First-principles data

* GeSn3O4, sheet: DFT (PBEsol) average nearest-neighbour interatomic distance 2.110 Å, vertical distance between the top and bottom atoms 2.356 Å, unit-cell parameter a 4.085 Å, lattice constant b 6.740 Å, mean distance between the germanium site and the 4 closest atoms 2.089 Å
* Ba2InSbS5 (Cmc21): WC electron effective mass 0.27 m_e
* Ga3AlO6 (Cm): DFT (PBEsol) directionally averaged hole effective mass (harmonic mean) 4.178 m_e
* RuWO5 (Amm2), +2.25% biaxial strain in the (010) plane, other dimensions held: CHGNet 0.3.0 (machine-learned potential) elastic strain energy 16.95 meV/atom, avg. in-plane stress (+ = tension) 8.587 GPa
* AgInNi2Sb (#156): WC electronic DOS in a window of about ±0.2 eV centered on the Fermi energy 0.370 states/eV per atom
* Cd2MgS4Zn (#6), -1.2% biaxial strain in the (001) plane: HSE06@PBE computed smallest direct gap 2.772 eV
* Fe3NNi (#221): DFT-LDA computed VBM–CBM gap 0.00 eV
* ReFePt2 (Pmmm), on the lattice of MnFePt2: DFT (PBE) average nearest-neighbour interatomic distance 2.691 Å, mean distance between the rhenium site and the 12 closest atoms 2.728 Å
* CrFeP2 (#164): DFT (PBEsol) density 5.933 g/cm3, average nearest-neighbour interatomic distance 2.261 Å, unit-cell parameter a 3.168 Å, unit cell dimension c 5.468 Å, mean distance between the phosphorus site and the 6 closest atoms 2.284 Å
* CoHf2Pt3Si4 (#21): DFT (PBEsol) net magnetic moment μ 0.08 Bohr magnetons per atom
* AlBiNb6 (#200): DFT (PBEsol) ΔE_f -0.09 eV atom⁻¹
* Se2Te2TiZr (#10), -2.4% biaxial strain in the (001) plane: DFT (PBEsol) electronic DOS in a window of about ±0.2 eV centered on the Fermi energy 0.311 states/eV per atom